{"formula": "the reaction H2O* → OH* + H* on Mo(321) precovered with 2.7 CH2CHCH2 per nm²", "case": "1.11 nm² cell", "xc": "harmonic transition-state theory on r²SCAN+rVV10//rev-vdW-DF2", "remark": "the same calculation in rev-vdW-DF2 missed its lab check on clean surfaces' barriers; any barrier to entering the layer is left out", "log10 of the reaction probability per collision from the gas (300 °C, if the layer doesn't block it)": 0.0}
{"formula": "reaction Ru(CH2CHCHCH2)(PhEt)* → Ru(CH2CHCHCH2)* + PhEt* on Ru(0001) precovered with 5.0 O per nm²", "case": "1.59 nm² cell, PhEt: ethylbenzene", "xc": "harmonic transition-state theory on rev-vdW-DF2", "remark": "this method missed its lab check on clean surfaces' barriers; may be too fast, as any rise to the separated fragments isn't counted", "log10 of the reaction probability per collision from the gas (300 °C, if the layer doesn't block it)": 0.0}
{"formula": "the reaction HCOOH* → CHOH* + O* on Ir(111) precovered with 2.9 CH2CHCH2 per nm²", "case": "1.03 nm² cell", "xc": "harmonic transition-state theory on r²SCAN+rVV10//rev-vdW-DF2", "remark": "the same calculation in rev-vdW-DF2 missed its lab check on clean surfaces' barriers; any barrier to entering the layer is left out", "log10 of the reaction probability per collision from the gas (300 °C, if the layer doesn't block it)": -5.4}
{"formula": "dissociation of adsorbed CH₃CH₂OH into CH₃CH₂O* and H* on Rh(111) bearing 1.3 hexafluoroacetylacetonate per nm²", "case": "1.57 nm² cell, hfac: hexafluoroacetylacetonate", "xc": "harmonic transition-state theory on optB88-vdW//rev-vdW-DF2", "remark": "the same calculation in rev-vdW-DF2 missed its lab check on clean surfaces' barriers; any barrier to entering the layer is left out", "log10 of the reaction probability per collision from the gas (300 °C, if the layer doesn't block it)": -1.4}